DFT results

[BEEF-vdW on rev-vdW-DF2 geometries] unmodified cobalt (0001), ordered monolayer of the thiol C11H24OS (R-SH → RS* + ½ H2, R = 11-hydroxyundecyl), 5.44 molecules/nm², 2 per cell (remark: not checked against measurements; uncertain by about 0.2 μB): spin moment change Δm_s of the FM slab on coating = -0.4 μB per molecule
[CCSD(T)//ωB97X-D3(BJ)] gas-phase dissociation SiMe(OEt)2 → SiMe(OEt) + OEt (remark: not checked against measurements; a structure keeps a stray imaginary mode): energy required to break the bond at T = 0 K = 3.35 eV
[LAK on r2SCAN geometries] amorphous InGaZnO_x (In/Ga/Zn molar ratio 5/1/3), H atom (neighbours In at 1.88 Å (which has 5 O), In at 2.06 Å (6 O); nearest O at 2.44 and 2.46 Å) at interstitial H (charge -1; as H on metal; nearest metals In at 1.9 Å, In at 2.1 Å, Ga at 2.2 Å, Zn at 3.0 Å and Zn at 3.1 Å) (remark: such values missed their lab check, which had only other elements; a learned potential made the glass; usually not the lowest form at this charge): ²H NMR quadrupolar coupling parameter C_Q = 0.031 MHz, η_Q = 0.54
[r2SCAN+rVV10 on r2SCAN geometries] an extra Al atom in amorphous Si2N2O, mean over cells' lowest sites (remark: not checked against measurements; a learned potential made the glass; charge or spin leaves the guest in some cells; the guest binds to a flaw of the glass in some cells): (+1/0) thermodynamic transition level above the valence band edge = 2.02 eV
[r2SCAN-D4//rev-vdW-DF2] VOF₃ sublimation as V₂F₆O₂ vapor (2 formula units per gas molecule), layered form in space group P21/c, primitive cell containing 4 formula units (remark: the same calculation in rev-vdW-DF2 missed its lab check on differences between like compounds; the volume may be wrong, to judge by measurements): electronic sublimation energy (no vibrational corrections) = 100.7 kJ/mol, ΔH_sub(298 K) = 96.2 kJ/mol
[HSE06 on r2SCAN geometries] amorphous In-Ga oxide (In:Ga = 1:5), O atom (bonded to 3 In and 1 Ga; 2.57 Å from the defect) at an O vacancy (charge +2; the missing O was bonded to 2 In and 2 Ga; nearest metals Ga at 2.0 Å, In at 2.4 Å, In at 3.0 Å, Ga at 3.1 Å and In at 3.3 Å) (remark: such values missed their lab check; a learned potential made the glass; includes a lasting rearrangement of the glass; the sign means little, as η is near 1): ¹⁷O NMR quadrupolar coupling parameter C_Q = -3.59 MHz
[optB88-vdW//rev-vdW-DF2] Pt(CH2) adsorbed on Si-terminated PtSi(011) (axes b < a < c) (remark: the same calculation in rev-vdW-DF2 missed its lab check): E_f [reference phases: Pt(s), CH₄(g), H₂(g)] = 1.17 eV
[PBE0-D3(BJ)//ωB97X-D3(BJ)] gas-phase ion-pair formation e⁻ + InMe2(hfac) → InMe(hfac)⁺ + CH3⁻ + e⁻, hfac: hexafluoroacetylacetonato (remark: not checked against measurements): thermodynamic threshold (T = 0 K) = 9.47 eV
[RPBE//rev-vdW-DF2] surface reaction SiHCH₃(a) → CH₃(a) + SiH(a) on Si-terminated MnP-structured RhSi(011) (axes b < a < c) (remark: not checked against measurements): Δ_rE for separately adsorbed species = -0.12 eV
[LDA] rutile TiO2 with 1 Zn for Ti and 2 interstitial H in 8 formula units, lowest arrangement found, stress-free, space group Cm, the ideal rutile cell's axes a ≤ b (remark: the same calculation in r2SCAN+rVV10 missed its lab check; undoped rutile TiO2 comes out much too soft): ω_soft (E ∥ a) = 210 1/cm, soft-mode frequency (E ∥ b) = 210 1/cm, soft phonon frequency for polarization along c = 118 1/cm, fraction of the a-axis ionic permittivity due to the soft mode = 0.42, soft-mode share of the b-axis lattice permittivity = 0.12, fractional soft-mode contribution to ε_ion along c = 0.19
[PBEsol] hydroxylated monoclinic ZrO2(-111), with 4.5 bridging OH per nm², band of the bend of OH bonded to two Zr (the lower in wavenumber of 2 such; 2 modes per cell) at the reacting site after the step O-H* + HfCl4 → O-HfCl3* + HCl, 1.3 nm² cell (remark: such values missed their lab check in r2SCAN+rVV10; the product may have lower forms): harmonic vibrational frequency (intensity-weighted average) = 713 1/cm
[PBEsol on HSE06 geometries] bixbyite In₂O₃, fluorine-germanium pair (Fᵢ–Ge(In)), charge +1, spin 1/2, on the In site with 6 O at a mean 2.18 Å, about C1 symmetry, nucleus: F with 2 In at 2.10 to 2.14 Å and 1 O at 2.34 Å, part of the defect, 2.34 Å from the atom with the most spin (remark: a lower, rearranged state exists; in a test radical the isotropic part was over 25% off the all-electron value): Fermi contact hyperfine constant for ¹⁹F = 32.4 MHz, anisotropic ¹⁹F hyperfine constant b (A∥ = a + 2b) = 129 MHz